First-principles data

[LDA] W-Mo-Ir-Ag compound WMoIrAg [Pmma, #51], (100) surface, 8.9 Å slab (remark: doubtful: it includes the strain energy of another functional's geometry): E_surf = 2.55 J m⁻²